DFT results

formula, space group, system, functional, remark, result
an extra Au atom in amorphous Si2N2O, -, "charge 0, mean over cells' lowest sites", r2SCAN+rVV10 on r2SCAN geometries, not checked against measurements; a learned potential made the glass; charge or spin leaves the guest in some cells, solution energy (against bulk Au) 2.33 eV; solution energy (against a free Au atom) -1.49 eV
one Pt interstitial in FSG (SiOF) with 7% F, -, "charge state -1, EF at midgap, averaged over the lowest-energy site of each cell", PBEsol on r2SCAN geometries, not checked against measurements; the glass is a bond-switching model, solution energy (against bulk Pt) 5.64 eV; solution energy (against a free Pt atom) -0.77 eV
dinickel silicide, "Pnma, #62", "Co_Ni, most stable of the symmetry-inequivalent sites, chemical-potential limits from the pure elements or the onset of spontaneous vacancies, other compounds neglected", optB86b-vdW on r2SCAN geometries, not checked against measurements, "solution energy (Ni-rich, Co from bulk Co) 0.03 eV; solution energy (Si-rich, Co from bulk Co) -0.78 eV"
molybdenum phosphide, "P-6m2, #187", Nb_Mo, r²SCAN, not checked against measurements, solution energy (against bulk Nb and bulk Mo) -0.62 eV
trinickel silicide, "Pm-3m, #221", "Al_Ni, chemical-potential range limited by precipitation of the pure elements or by vacancies forming spontaneously, without other compounds as competing phases", PBEsol on r2SCAN geometries, not checked against measurements, "solution energy (Ni-rich, Al from bulk Al) -0.38 eV; solution energy (Si-rich, Al from bulk Al) -1.09 eV"
amorphous phase of ZrSiO4, -, "one Kr atom, most stable location in one simulation box, center-to-nearest-atom distance in undisturbed glass: 2.76 Å, shortest contact: Kr···O 3.09 Å", r2SCAN+rVV10, not checked against measurements; a learned potential made the glass; bonds of the glass change, "solution energy (from the free gas, negative if bound) -0.05 eV; zero-point correction to the solution energy 0.01 eV"
AuAl2, Fm-3m, Ir on Au's site, RPBE on r2SCAN geometries, not checked against measurements, solution energy (against bulk Ir and bulk Au) -1.21 eV
platinum dialuminide, "Fm-3m, #225", "Ti_Pt, chemical-potential range limited by precipitation of the pure elements or by vacancies forming spontaneously, without other compounds as competing phases", r²SCAN, not checked against measurements, "solution energy (Pt-rich, Ti from bulk Ti) 4.60 eV; solution energy (Al-rich, Ti from bulk Ti) 1.70 eV"
AlTi2C, "P6_3/mmc, #194", Rh_Al, optB86b-vdW on r2SCAN geometries, not checked against measurements, solution energy (against bulk Rh and bulk Al) 0.65 eV
AlTi2N, "P6_3/mmc, #194", Ag_i, optB86b-vdW on r2SCAN geometries, not checked against measurements, solution energy (against bulk Ag) 2.41 eV
atomic Ir incorporated interstitially in silicon-rich a-SiN:H ([H] = 13 at.%), -, "q = 0, average of the lowest-energy sites of the cells", r²SCAN, not checked against measurements; the glass is a bond-switching model; an electronic state is unsure, solution energy (against bulk Ir) 0.25 eV; solution energy (against a free Ir atom) -6.85 eV
trimolybdenum silicide, "Pm-3n, #223", Ni_i, r²SCAN, not checked against measurements, solution energy (against bulk Ni) 4.72 eV